When RbLaHf2S6 [P4/mmm] is calculated with SevenNet-l3i5 (machine-learned potential), the formation energy per atom is -1.62 eV atom⁻¹.